| crystal | symmetry | functional | result |
|---|---|---|---|
| NaGaSe2O8 | C2/m, no. 12 | r2SCAN | EFG Vzz (Na) -0.94 ×10²¹ V/m²; Na-site field-gradient asymmetry parameter 0.67; magnitude of e²qQ/h at the Na site 2.36 MHz; frequency of the uppermost Na NQR line 1.26 MHz; EFG Vzz (Ga) -2.65 ×10²¹ V/m²; Ga-site field-gradient asymmetry parameter 0.50 |
| PuBiO4 | I4_1/amd, no. 141 | r2SCAN+U | λ at the reflectance dip 660 nm; reflectivity at the dip 14 % |